DFT results

Compound & Space group & Case & Method & Remark & Result \\
\hline
IrSbP & P21/c & -3% biaxial strain in the (001) plane & SevenNet-0 (machine-learned potential) & - & average volume per atom 18.8 Å3/atom \\
Be3ZnSe4 & P-43m & +1% biaxial strain parallel to (110) & r2SCAN+D4 & - & calculated band gap 3.09 eV \\
Mg3NSb & Pm-3m & at 4 GPa & PBEsol0 & - & average volume per atom 15.4 Å3/atom \\
Cd2HgMgTe4 & Pmm2 & - & MACE-MPA-0 (machine-learned potential) & without LO-TO splitting & highest-frequency Γ mode without LO–TO splitting 225 cm-1 \\
RbPBr6 & C2/m & - & PET-MAD-S 1.6 (machine-learned potential) & doubtful: it relaxed to a cell whose proportions differ from the given one's by over 8% & average volume per atom 34.2 Å3/atom \\
Mg2Sn2P3As & C2 & +2.25% biaxial strain parallel to (001) & PET-MAD-S 1.6 (machine-learned potential) & without LO-TO splitting & highest-frequency Γ mode without LO–TO splitting 339 cm-1 \\
PtSeTe & C2/m & - & rVV10 & - & average volume per atom 24.6 Å3/atom \\
RbPbI3 & I4/mcm & on the lattice of CsPbI3 & LDA & without LO-TO splitting & highest-frequency Γ mode without LO–TO splitting 118 cm-1 \\